Within r2SCANh, MgCdTe2 (P3m1) is found to have a calculated largest gap near E_F of 2.456 eV and a calculated highest occupied to lowest unoccupied eigenvalue gap of 2.456 eV.
Within LDA, a nanosheet of NbOI2 (C2, monoclinic) (1 layer thick) (remark: doubtful) is found to have a cleavage energy E_cl of 0.23 J m⁻².
Within PBEsol, the Hf2Zr3C2N3 (010) surface (Immm, orthorhombic) (slab thickness = 6.8 Å) is found to have an average DOS within approximately ±0.2 eV of the Fermi level of 0.242 states/eV per atom.
Within GFN1-xTB (tight binding), In4GaNAs4 (Imm2, orthorhombic) is found to have an atomic volume of 24.0 Å3/atom.
When Ge (Fd-3m) is measured, the vacancy formation energy is 2 eV (from quenched-in acceptor attributed to vacancy, quenching). A neutral monovacancy (V_Ge) in Ge (54-atom host supercell, chemical potentials taken from the elemental phases) was studied in PW91 (remark: doubtful: it includes the strain energy of another functional's geometry), where its defect formation energy equals 1.54 eV.
A nanosheet of CdI2-type PtO2 (4L) was studied in LDA, where its reciprocal of the direction-averaged inverse hole effective mass equals 1.602 m_0.
Within r2SCAN, a neutral Mo-site vacancy (V_Mo) (site 5 of 5) in ordered W0.125Mo0.875N (Cm, monoclinic) (periodic cell with 32 atoms) is found to have an average outward displacement of the defect's nearest neighbors of 0.000 Å and a maximum host-atom displacement of 0.136 Å.
Within PBEsol, WN (P6_3/mmc, hexagonal) is found to have an average DOS within approximately ±0.4 eV of the Fermi level of 0.348 states/eV per atom.
Within PBE, AlTaCSi (R3m, rhombohedral) is found to have a formation energy per atom of -0.20 eV/atom.
the NbSiAs (100) surface (P4/nmm, tetragonal) (slab thickness = 5.2 Å) was studied in PBEsol, where its average nearest-neighbor distance ⟨d_NN⟩ equals 2.568 Å, its slab thickness between the outermost nuclei equals 3.469 Å and its separation of the closest pair of atoms equals 2.457 Å.
A neutral O vacancy (next to 1 Hf and 2 Ti) in HfTi2GeO8 (P2/m) (24-atom cell) was studied in PBE, where its average outward displacement of the defect's nearest neighbors equals 0.266 Å and its maximum host-atom displacement equals 0.349 Å.
Within PET-MAD-S 1.6 (machine-learned potential), Ge5Si3C2 (Cm) is found to have a G_VRH of 69.97 GPa and a Young's modulus (Voigt–Reuss–Hill average) of 172.0 GPa.